First-principles data

Within LAK, Pb3Sn2Se4S [Cm] (remark: doubtful: it includes the strain energy of another functional's geometry) is found to have a ΔH_mix relative to Pb3Sn2S5 (C2/m) and Pb3Sn2Se5 (C2/m) of -8.585 meV atom⁻¹. Within GGA-PBE, the (100) MnP-type nickel monosilicide surface [#62] (10.2 Å thin film) is found to have a N(E) within ~0.2 eV of EF of 0.434 states/eV per atom. In4GaSb5 [#160] was studied in r²SCAN (remark: doubtful), where its N(E) within ~0.4 eV of EF equals 0.029 states/eV per atom. Within r²SCAN, a N atom occupying a C lattice site (N(C)) in Nb2CSn MAX phase (N doping level: 12.5%) is found to have a cell length a of 3.271 Å, a lattice constant c of 13.71 Å, a mean dopant–neighbour distance over the 6 closest atoms of 2.190 Å and a relative change in volume per atom of -0.144 %.